Simulation summary

Calculations on MnAs₄S₇ in C2/m with r2SCAN+rVV10 yield a Curie Weiss temperature of -95 K.
Calculations on KSr2Cr2F11 in I4/mmm with r2SCAN+U yield a Curie Weiss temperature of -52 K.
Calculations on RbCu₂OsCl₈ in P1̄ with DFT (r2SCAN) yield a Curie Weiss temperature of 31 K.
Calculations on Rb₂GdScS₄ in P3̄m1 with r2SCAN+rVV10 yield a Curie Weiss temperature of -8.7 K.
With r2SCAN+rVV10, we obtain for C22H28MnN6O10S2 in P-1 a Curie Weiss temperature of -0.38 K.
Calculations on Mn3Al2Si3O12 in Ia-3d with r2SCAN+U yield a Curie Weiss temperature of -17 K.
With r2SCAN+U, we obtain for β-BaV₂(P₂O₇)₂ a Curie Weiss temperature of 3.3 K.
Calculations on ScTiZnGa in F4̄3m with DFT (r2SCAN) yield a Curie Weiss temperature of -224 K.